First-principles data

* rocksalt-structured AlN with 12.5% of its cation sites taken by Mg and 12.5% by Zr, relaxed lattice parameters and positions (zero stress), one Al36Mg6Zr6N48 SQS, no configurational averaging: DFT-r2SCAN (remark: the same calculation in r2SCAN+rVV10 missed its lab check) energy relative to the wurtzite phase 197.3 meV per formula unit
* magnesium and molybdenum co-doped GaN, hexagonal BN-like polymorph with planarity enforced, 12.5% and 4.17% of cation sites respectively, relaxed lattice parameters and positions (zero stress), one Ga40Mg6Mo2N48 SQS, no configurational averaging: DFT (LDA) (remark: not checked against measurements) energy relative to the wurtzite phase 322.0 meV per formula unit
* planar-constrained layered-hexagonal GaN:P (P on 4.17% of anion sites), fully relaxed Ga48P2N46 supercell: r²SCAN+rVV10 (remark: not checked against measurements) energy relative to the wurtzite phase 510.5 meV per formula unit
* rocksalt-structured GaN with 12.5% of its cation sites taken by Be and 12.5% by Ti, relaxed lattice parameters and positions (zero stress), one Ga36Be6Ti6N48 SQS, no configurational averaging: DFT (LDA) (remark: the same calculation in r2SCAN+rVV10 missed its lab check) energy relative to the wurtzite phase 646.1 meV per formula unit
* sphalerite-structure AlN:(Be,Ge) with 4.17 at.% Be and 4.17 at.% Ge relative to all cations, relaxed lattice parameters and positions (zero stress), one Al44Be2Ge2N48 SQS, no configurational averaging: DFT (LDA) (remark: not checked against measurements) energy relative to the wurtzite phase 49.4 meV per formula unit
* sphalerite-structure GaN:(Sr,Zr) with 12.5 at.% Sr and 12.5 at.% Zr relative to all cations, relaxed lattice parameters and positions (zero stress), one Ga36Sr6Zr6N48 SQS, no configurational averaging: r²SCAN+rVV10 (remark: not checked against measurements; sensitive to the k-mesh or electronic state) energy relative to the wurtzite phase 42.6 meV per formula unit
* magnesium and tungsten co-doped AlN, hexagonal BN-like polymorph with planarity enforced, 25% and 8.33% of cation sites respectively, relaxed lattice parameters and positions (zero stress), one Al32Mg12W4N48 SQS, no configurational averaging: DFT (LDA) (remark: not checked against measurements; a structure has almost no gap, so the k-mesh may be too coarse) energy relative to the wurtzite phase 61.5 meV per formula unit
* rocksalt-structured ZnO with substitutional Y (12.5% of cation sites) and charge-compensating cation vacancies (6.25% of cation sites), relaxed lattice parameters and positions (zero stress), one Zn39Y6O48 SQS, no configurational averaging: DFT-r2SCAN (remark: the same calculation in r2SCAN+rVV10 missed its lab check) energy relative to the wurtzite phase 86.9 meV per formula unit
* planar-constrained hexagonal h-Zn0.67Mg0.33O doped with Sc on 8.33% of cation sites and charge-balanced by 4.17% cation vacancies, relaxed lattice parameters and positions (zero stress), one Zn26Mg16Sc4O48 SQS, no configurational averaging: DFT (LDA) (remark: not checked against measurements) energy relative to the wurtzite phase -5.4 meV per formula unit
* calcium-doped ZnS, hexagonal BN-like polymorph with planarity enforced, 25% cation-site doping, relaxed lattice parameters and positions (zero stress), one Zn36Ca12S48 SQS, no configurational averaging: DFT-r2SCAN (remark: not checked against measurements) energy relative to the wurtzite phase 203.0 meV per formula unit
* ZnO in the NaCl (B1) structure containing 4.17% manganese on the metal sites, relaxed lattice parameters and positions (zero stress), one Zn46Mn2O48 SQS, no configurational averaging: r²SCAN+rVV10 (remark: this method missed its lab check) energy relative to the wurtzite phase 143.5 meV per formula unit
* rock salt AlN with Mg on 25% of the cation sites and V on 12.5% of the cation sites, stress-free, one quasi-random Al30Mg12V6N48 cell: DFT (LDA) (remark: the same calculation in r2SCAN+rVV10 missed its lab check) energy relative to the wurtzite phase 25.2 meV per formula unit
* sphalerite-structure AlN:(Mg,Zr) with 25 at.% Mg and 25 at.% Zr relative to all cations, relaxed lattice parameters and positions (zero stress), one Al24Mg12Zr12N48 SQS, no configurational averaging: DFT-PBEsol (remark: not checked against measurements) energy relative to the wurtzite phase 38.8 meV per formula unit
* sphalerite-structure AlN:(Mg,Hf) with 12.5 at.% Mg and 12.5 at.% Hf relative to all cations, relaxed lattice parameters and positions (zero stress), one Al36Mg6Hf6N48 SQS, no configurational averaging: r²SCAN+rVV10 (remark: not checked against measurements) energy relative to the wurtzite phase 37.5 meV per formula unit
* sphalerite-type GaN with Cr occupying 25% of the cation sublattice, relaxed lattice parameters and positions (zero stress), one Ga36Cr12N48 SQS, no configurational averaging: r²SCAN+rVV10 (remark: not checked against measurements; a structure has almost no gap, so the k-mesh may be too coarse) energy relative to the wurtzite phase -5.9 meV per formula unit
* sodium and scandium co-doped ZnO, hexagonal BN-like polymorph with planarity enforced, 8.33% and 8.33% of cation sites respectively, relaxed lattice parameters and positions (zero stress), one Zn40Na4Sc4O48 SQS, no configurational averaging: DFT-r2SCAN (remark: not checked against measurements) energy relative to the wurtzite phase 58.6 meV per formula unit
* rock salt AlN with Be on 25% of the cation sites and Sn on 25% of the cation sites, stress-free, one quasi-random Al24Be12Sn12N48 cell: DFT-PBEsol (remark: the same calculation in r2SCAN+rVV10 missed its lab check) energy relative to the wurtzite phase 390.5 meV per formula unit
* sphalerite-structure GaN:(Mg,Ge) with 12.5 at.% Mg and 12.5 at.% Ge relative to all cations, relaxed lattice parameters and positions (zero stress), one Ga36Mg6Ge6N48 SQS, no configurational averaging: DFT (LDA) (remark: not checked against measurements) energy relative to the wurtzite phase -12.8 meV per formula unit
* hexagonal Zn0.67Mg0.33O (layered, basal planes fixed flat) with 4.17% Li cation-site occupancy and a compensating O-site vacancy fraction of 2.08%, relaxed lattice parameters and positions (zero stress), one Zn30Mg16Li2O47 SQS, no configurational averaging: DFT-PBEsol (remark: not checked against measurements) energy relative to the wurtzite phase 38.6 meV per formula unit